According to DFT (r2SCAN), an O atom (bonded to 3 Ga; 2.71 Å from the defect) at an O vacancy holding two H (charge 0; as two H on metals; the missing O was bonded to 3 Ga; nearest metals Ga at 1.6 Å, Ga at 1.8 Å, Ga at 2.7 Å, Ga at 2.8 Å and Ga at 3.4 Å) in amorphous Ga2O3 (remark: not checked against measurements; a learned potential made the glass; with the core hole its sign may differ) has an initial-state O 1s binding-energy shift (relative to its element's mean in the defect-free film) of -0.04 eV and an initial-state O 1s binding-energy shift (relative to the same atom without the defect) of -0.17 eV.
According to ωB97M-V//ωB97X-D3(BJ), the gas-phase dissociative ionization e⁻ + NiCp(OH) → Ni(OH)⁺ + Cp + 2 e⁻ (remark: not checked against measurements) has a thermochemical threshold energy at 0 K of 11.78 eV.
At the rev-vdW-DF2//r2SCAN+rVV10 level, an inhibitor layer of benzoic acid (bound by PhCOOH → C7H5O2* + ½ H2) on bare Cu(111) (1.48 nm² cell) (remark: r2SCAN+rVV10 missed its lab check on layers' densities and losses) shows a reaction energy per added molecule (from 0 to 0.7 per nm²) of -0.62 eV, a reaction energy per added molecule (from 0.7 to 1.3 per nm²) of -0.78 eV, a reaction energy per added molecule (from 1.3 to 2 per nm²) of -0.82 eV, a reaction energy per added molecule (from 2 to 2.7 per nm²) of -0.90 eV, a reaction energy per added molecule (from 2.7 to 3.4 per nm²) of -0.91 eV and a reaction energy per added molecule (from 3.4 to 4 per nm²) of -1.12 eV.
At the r2SCAN+rVV10 level, HfO2 in space group Pca2₁ (No. 29) (coherently strained (111) film, +3% biaxial, single ferroelectric domain, 1-axis long, 3-axis parallel to the fluorite-referenced polarization) shows a clamped-ion piezoelectric constant e33 of 0.59 C/m², an internal-strain part of the piezoelectric constant e33 of -2.39 C/m² and a clamped-ion elastic constant C33 of 432 GPa.